Simulation summary

Formula  Symmetry  Case  Functional  Remark  Result
CdPd$_8$Te$_6$  Pm, No. 6  middle pair  PBEsol  -  mean density of states in a window of roughly ±0.4 eV centred on E$_F$ 0.485 states/eV per atom; defect pairing energy (negative when pairing is favourable) -0.034 eV
VPt3Se5Te3  P3m1  In substituting for Pt (site 3 of 3), 1 in 9  r²SCAN+D3(BJ)  -  mean density of states in a window of roughly ±0.4 eV centred on E$_F$ 0.416 states/eV per atom; spin polarisation in the vicinity of the Fermi level 37.71 %; M$_{tot}$ per cell 4.549 μ_B; largest local spin magnetic moment μ$_{spin}$ 1.901 μ_B
Rb$_2$Au$_6$SnSi  R3m, No. 160  -  TM  -  mean density of states in a window of roughly ±0.4 eV centred on E$_F$ 0.227 states/eV per atom
NbW$_3$S$_3$Se$_5$  Cm, No. 8  V$_{\mathrm{W}}$ (q = 0) (site 1 of 3), 24-atom cell  r²SCAN+D3(BJ)  doubtful: the cell, or its vacuum, may be too small for this result  mean density of states in a window of roughly ±0.4 eV centred on E$_F$ 0.374 states/eV per atom